First-principles data

In-Ga-Zn oxide (amorphous, 3:1:1 metal atomic ratio), In atom (bonded to 4 O and 1 H; to 5 O without the defect; 2.09 Å from the defect) at an O vacancy holding one H (charge +1; as H on metal; the missing O was bonded to 3 In and 1 Zn; nearest metals In at 2.1 Å, In at 2.2 Å, Zn at 2.2 Å, In at 2.4 Å and Ga at 2.9 Å) by r2SCAN (remark: such values missed their lab check, which had only other elements; a learned potential made the glass) -> QCC C_Q for In-115 -133 MHz, EFG asymmetry parameter η 0.61
unsaturated bond on a Si atom bonded to three other Si atoms, close to the interface of SiO2 on Si(001), 0.7 Å into the Si from interface 2, total charge 0, reaction: Si• + H2 → Si-H + H by HISS (remark: one path at one site in one model; an end point may not be fully relaxed; the same calculation in HSE06 missed its lab check) -> asymptotic reaction energy (separated reactants to separated products) 1.04 eV
In-Ga-Zn oxide (amorphous, 2:1:1 metal atomic ratio), In atom (bonded to 5 O; 3.33 Å from the defect) at an O vacancy (charge +2; the missing O was bonded to 1 In and 2 Ga; nearest metals Ga at 1.7 Å, Ga at 2.2 Å, In at 2.3 Å, Zn at 3.1 Å and In at 3.3 Å) by r2SCAN (remark: not checked against measurements; a learned potential made the glass; includes a lasting rearrangement of the glass; without the cell's charged background, about 0.2 eV higher per unit of positive charge; with the core hole its sign may differ) -> initial-state indium 1s core-electron binding energy minus its mean value in the film without defects -0.35 eV, In 1s binding energy shift without final-state effects, relative to the same atom in the absence of the defect -0.42 eV
O_i near the a-HfO2/a-InGa3Zn2O8 interface, in a-HfO2 2.5 Å from interface 1, nearest neighbours 2 Hf + 1 O when q = +2, 3 Hf + 1 Zn when q = -2 by HSE06 (remark: one site in one model; the defect moves or rebonds away from this site; its depth differs with its charge; this method missed its lab check; includes rebonding) -> configuration-coordinate difference ΔQ between the +2 and 0 charge states 20.5 amu^½ Å
HfOF2 in amorphous form, reaction HfI2* + 2 F* → Hf vacancy + HfF2I2(g) at a top Hf atom (originally bonded to 6 F), lateral cell area of 1.39 nm² by HSE06-D3(BJ)//r²SCAN+rVV10 (remark: not checked against measurements; a state may be metastable; one site of one small amorphous model) -> etch product desorption energy 2.56 eV
Co(acac)3 adsorbed on Co/Si-terminated CoSi(100) precovered with 10.2 H per nm², 1.56 nm² cell, acac: acetylacetonate by rev-vdW-DF2 -> net adsorbate charge (Bader partitioning of the electron density) 0.03 e, change in work function due to adsorption -0.45 eV, top harmonic vibrational frequency of the adsorbed species 3116 cm⁻¹
aluminium nitride, Ca–Ge defect pair (Ca_Al–Ge_Al), charge -1, spin 1/2, about C1 symmetry, nucleus: Al with 4 N at 1.83 to 1.90 Å, 3.27 Å from the atom with the most spin by DD-PBE0 on HSE06 geometries (remark: this charge is never the stable one; the isotropic part lacks core polarization) -> ²⁷Al isotropic hyperfine coupling constant 26.6 MHz, ²⁷Al dipolar hyperfine coupling b (A∥ = a_iso + 2b) 2.36 MHz
clean hexagonal La2O3(0001) surface, reaction La* + 3 HCl(g) + PMe3(g) → La vacancy holding 3 H + LaCl3(PMe3)(g) at a top La atom (originally bonded to 6 O), lateral cell area of 1.20 nm² by rev-vdW-DF2//r²SCAN+rVV10 (remark: not checked against measurements) -> ΔE_rxn per atom removed (overall reaction) -2.06 eV
gallium mononitride, B–Ca defect pair (B_Ga–Ca_Ga), net spin moment: 1 μB for charge 0, 0 μB for charge -1 by r2SCAN (remark: such values missed their lab check) -> ħΩ (charge 0, 0/-1 configuration coordinate) 31 meV, relaxation energy in charge state -1, from the equilibrium geometry of charge state 0 0.66 eV, Huang–Rhys S of the final charge state -1 after a vertical transition at the geometry of charge state 0 18, ħΩ (charge -1, 0/-1 configuration coordinate) 32 meV, spectral width of the emission at T = 0 K (e⁻ capture, initial q = 0) 0.41 eV
titanium(III) nitride [No. 225], brittle cleavage on a (100) plane containing an interstitial boron layer, 2.79 B/nm² (1 per 4 in-plane primitive cells), charge-neutral cell, cleaved between planes 2.12 Å apart, Ti and N in the outermost layer of both faces by RPBE on rescaled r²SCAN geometries (remark: not checked against measurements; may be of another magnetic state) -> change in relaxed cleavage energy per boron atom (energy of segregation from the crystal to the cleaved surface, negative means embrittlement) -2.80 eV, relative change in relaxed cleavage energy compared with the pristine crystal -60.0 %, relaxed W_sep (total for the two surfaces) 0.817 J m-2
missing N atom near the interface of amorphous Al2O3 with amorphous Si3N4, 3-coordinated site (all Si) in amorphous Si3N4, 1.2 Å away from interface 2 by TASK (remark: one site in one model; the defect moves or rebonds away from this site; the same calculation in HSE06 missed its lab check) -> effective correlation energy U (negative for negative-U behavior), charge state 0 -0.33 eV
2×1-reconstructed (100) face of germanium with each row consisting of identically oriented OH–Ge–Ge–H dimers, gain peak (mostly the O-H stretch of OH bonded to Ge) in the infrared difference spectrum (after less before, reacting groups only, field normal to the surface, 20 cm-1 line width) of the step O-H* + SiMe3(NMe2) → O-SiMe3* + HNMe2, lateral cell size 1.3 nm² by r²SCAN+rVV10 (remark: not checked against measurements; the product may have lower forms) -> IR intensity gain per cell, expressed as a single line of equal peak height 12 km/mol
amorphous GaZnO_x (Ga/Zn = 1/1), Ga atom (bonded to 4 O; 3.81 Å from the defect) at interstitial H (charge -1; as a hydroxyl; nearest metals Zn at 2.4 Å, Zn at 2.4 Å, Zn at 2.5 Å, Zn at 2.6 Å and Ga at 2.7 Å) by r2SCAN (remark: such values missed their lab check; a learned potential made the glass; metals trap two of the electrons; includes a lasting rearrangement of the glass) -> NQCC C_Q for Ga-71 12.6 MHz, EFG asymmetry parameter η 0.57
dimerized Si(100) (2×1) fully covered by OH/H pairs, one per dimer, with the OH groups in line along one side of the row, Cl atom (bonded to Si; one of 2 alike) of intact adsorbed SiCl2, θ = 0.85 nm⁻² by r²SCAN+rVV10 (remark: the surface is metastable, as it has a lower form; at best metastable, as a reacted form is lower) -> bond distance R(Cl–Si) 2.16 Å, height relative to the topmost heavy atom of the surface before adsorption 0.5 Å
anatase (titanium(IV) oxide), Ni atom occupying a Ti lattice site (Ni_Ti), charge +1, spin 1/2, about Cs symmetry, nucleus: Ti with 6 O at 1.93 to 1.98 Å, 5.55 Å from the atom with the most spin by HSE06 (remark: hardly checked against measurements for such a metal; a lower, rearranged state exists) -> smallest-magnitude principal value of the ⁴⁷Ti hyperfine tensor 0.45 MHz, ⁴⁷Ti hyperfine matrix eigenvalue with the second-largest absolute value 0.49 MHz, largest-magnitude principal value of the ⁴⁷Ti hyperfine tensor 0.79 MHz, core-polarization (CP) term of the ⁴⁷Ti contact hyperfine interaction -0.10 MHz
the reaction Al(CH3)2Cl* → Al(CH3)2* + Cl* on Al/Rh-terminated RhAl(110) precovered with 11.9 F per nm², 1.01 nm² cell by harmonic transition-state theory on optB88-vdW//rev-vdW-DF2 (remark: the same calculation in rev-vdW-DF2 missed its lab check on clean surfaces' barriers; the layer has a lower arrangement that the search missed; the surface itself rearranges; may include a further rebuilding of the surface; any barrier to entering the layer is left out; may be too fast, as any rise to the separated fragments isn't counted) -> base-10 logarithm of the reaction probability per incident gas molecule at 300 °C, if not blocked by the layer 0.0
In-Ga-Zn oxide (amorphous, 1:4:1 metal atomic ratio), Ga atom (bonded to 4 O; 3.43 Å from the defect) at interstitial H (charge -1; as H on metal; nearest metals Zn at 1.6 Å, Ga at 1.8 Å, Ga at 2.4 Å, Ga at 2.8 Å and Ga at 2.9 Å) by LAK on r²SCAN geometries (remark: such values missed their lab check; a learned potential made the glass; usually not the lowest form at this charge; includes a lasting rearrangement of the glass) -> NQCC C_Q for Ga-71 19.5 MHz
PH_ads → H_ads + P_ads on the (111) surface of platinum by harmonic transition-state theory on r²SCAN+rVV10//rev-vdW-DF2 (remark: the same calculation in rev-vdW-DF2 missed its lab check on barriers; the saddle is mainly another motion than the bond's breaking) -> log10(kf/s⁻¹) at 200 °C 7.0, log10(kf/s⁻¹) at 300 °C 8.2, log10(kf/s⁻¹) at 400 °C 8.9, log10(k_rev/s⁻¹) at 300 °C, per site at unit coverages 3.7
amorphous In-Ga-Zn oxide (In:Ga:Zn = 1:1:2), Zn atom (bonded to 4 O; 2.25 Å from the defect) at an O vacancy holding two H (charge +2; as one H on metal and a hydroxyl; the missing O was bonded to 2 In and 2 Zn; nearest metals Zn at 1.9 Å, In at 2.2 Å, In at 2.5 Å, Zn at 2.6 Å and Ga at 3.3 Å) by r2SCAN (remark: such values missed their lab check; a learned potential made the glass) -> ⁶⁷Zn quadrupole coupling C_Q (eQV_zz/h) 21.7 MHz, EFG asymmetry parameter η 0.28
amorphous InZnO_x (In/Zn = 1/3), O atom (bonded to 3 Zn; to 4 Zn without the defect; 3.81 Å from the defect) at an O vacancy holding one H (charge +1; as H on metal; the missing O was bonded to 1 In and 3 Zn; nearest metals Zn at 2.0 Å, Zn at 2.1 Å, In at 2.4 Å, Zn at 2.8 Å and Zn at 3.4 Å) by r2SCAN (remark: such values missed their lab check; a learned potential made the glass) -> oxygen-17 quadrupolar coupling C_Q 3.21 MHz, EFG asymmetry parameter η 0.73
one adsorbed Al atom at a B-type step (triangular microfacet) of Al(111) with an alternating Al–Co step edge by transition-state theory on r²SCAN+rVV10 with PBEsol's prefactor (remark: this method missed its lab check on barriers; the adatom is metastable, as it's lower once it enters or rearranges the surface; the slab's magnetism may be an artefact; the clean slab's structure differs between functionals; the added element's arrangement is assumed; the prefactor is assumed, and may be tenfold off) -> exchange rate per path for step descent at 25 °C 3.6e+10 s⁻¹, exchange rate per path for step descent at 100 °C 9.8e+10 s⁻¹
(01-12) surface of GaF3 with one extra GaF3 unit, reaction Ga(OCH3)* + F* + Si(CH3)3(OCH3)(g) → Ga(OCH3)2* + SiF(CH3)3(g) at the added Ga atom (originally bonded to 6 F), lateral cell area of 2.01 nm² by rev-vdW-DF2//r²SCAN+rVV10 (remark: not checked against measurements; a state may be metastable) -> ligand uptake energy (negative = exothermic) -0.73 eV
amorphous InGaO_x (In/Ga = 1/1), Ga atom (bonded to 4 O; 3.36 Å from the defect) at interstitial H (charge -1; as H on metal; nearest metals In at 1.7 Å, Ga at 2.7 Å, In at 2.8 Å, Ga at 2.8 Å and Ga at 3.4 Å) by r2SCAN (remark: such values missed their lab check; a learned potential made the glass; usually not the lowest form at this charge) -> NQCC C_Q for Ga-71 -17.9 MHz, EFG asymmetry parameter η 0.44
amorphous form of In2O3, In atom (bonded to 4 O; 3.90 Å from the defect) at an O vacancy (charge +2; the missing O was bonded to 4 In; nearest metals In at 2.2 Å, In at 2.6 Å, In at 2.7 Å, In at 2.8 Å and In at 3.6 Å) by r2SCAN (remark: not checked against measurements; a learned potential made the glass; includes a lasting rearrangement of the glass; without the cell's charged background, about 0.2 eV higher per unit of positive charge; with the core hole its sign may differ) -> initial-state indium 1s core-electron binding energy minus its mean value in the film without defects 0.18 eV, In 1s binding energy shift without final-state effects, relative to the same atom in the absence of the defect -0.16 eV